DFT results

ferroelectric orthorhombic hafnium dioxide, complex of Ta on the Hf site and N on the O site, charge-state-specific ground-state geometry / HSE06 hybrid DFT (remark: not checked against measurements) / minimum principal component of the elastic dipole tensor for q = 0 (positive = expansive) -4.1 eV / middle principal value of the elastic dipole tensor Pij at q = 0 (positive = expands the crystal) -2.1 eV / elastic dipole tensor, max. principal value (q = 0, > 0 for expansion) -1.0 eV
3C-carborundum, complex of P on the Si site and Al on the Si site, charge-state-specific ground-state geometry / HSE06 hybrid DFT (remark: not checked against measurements) / minimum principal component of the elastic dipole tensor for q = 0 (positive = expansive) 0.8 eV / middle principal value of the elastic dipole tensor Pij at q = 0 (positive = expands the crystal) 1.2 eV / elastic dipole tensor, max. principal value (q = 0, > 0 for expansion) 1.8 eV
wurtzite GaN [P63mc], B on Ga's site next to Sc on Ga's site, in its lowest form at each charge / HSE06 hybrid DFT (remark: not checked against measurements) / minimum principal component of the elastic dipole tensor for q = 0 (positive = expansive) -11.4 eV / middle principal value of the elastic dipole tensor Pij at q = 0 (positive = expands the crystal) -9.8 eV / elastic dipole tensor, max. principal value (q = 0, > 0 for expansion) -8.2 eV
alpha-Al2O3 [R-3c], Ca on Al's site next to Hf on Al's site, in its lowest form at each charge / HSE06 hybrid DFT (remark: the supercell may bias an open shell's anisotropy; not checked against measurements) / min eig(Pij), elastic dipole tensor, q = -1, EF − E_VBM = 0 (positive for expansion) 22.9 eV / middle eigenvalue of the elastic dipole tensor, charge state -1, EF at the valence band maximum (positive for lattice expansion) 48.4 eV / highest principal component of the elastic dipole tensor, P_max (charge state -1, Fermi level at the valence band maximum, positive for expansion of the host) 48.4 eV
aluminium nitride, complex of Ca on the Al site and B on the Al site, charge-state-specific ground-state geometry / DD-r2SCAN (remark: not checked against measurements) / min eig(Pij), elastic dipole tensor, q = +1, EF − E_VBM = 0 (positive for expansion) 3.5 eV / middle eigenvalue of the elastic dipole tensor, charge state +1, EF at the valence band maximum (positive for lattice expansion) 12.3 eV / highest principal component of the elastic dipole tensor, P_max (charge state +1, Fermi level at the valence band maximum, positive for expansion of the host) 18.5 eV